First-principles data

[r2SCAN+rVV10] film of SnO2 (100) on hexagonal MoTe2 (0001): work of separation per unit area = 0.378 J m-2, minimum atom–atom distance between film and substrate = 3.18 Å, dipole-induced potential shift at the interface = 0.950 eV